Calculated properties

Compound; Symmetry; System; Theory; Remark; ¹⁷⁷Hf isotropic hyperfine parameter a_iso [MHz]; ¹⁷⁷Hf dipolar HFC A_dip (A∥ = A_iso + 2A_dip) [MHz]
monoclinic HfO2; -; pair made of a Si-for-Hf substitution and an In-for-Hf substitution (SiHf–InHf), charge 0, spin 1/2, about C1 symmetry, nucleus: Hf with 7 O at 2.05 to 2.23 Å, 3.1 Å from the atom with the most spin; HSE; "a lower, rearranged state exists; the isotropic part lacks core polarization"; -8.89; -0.43
HfSiO4; I4_1/amd, no. 141; pair made of a vacant O site and a F-for-O substitution (VO–FO), charge 0, spin 1/2, about Cs symmetry, nucleus: Hf with 6 O at 2.09 to 2.26 Å and 1 F at 2.27 Å, 3.05 Å from the atom with the most spin; r²SCAN on HSE06 geometries; "hardly checked against measurements for such a metal; this charge is never the stable one; the orbital term is left out, and may be large; the isotropic part lacks core polarization"; 125; 7.99